[DFT (r2SCAN)] hexagonal Zr3Ta3OsSi2 (space group P-62m): magnetization M = 0.00 μ_B/atom
[DFT (r2SCAN)] tetragonal LiFe4N4 (space group P-4): magnetization M = 0.00 μ_B/atom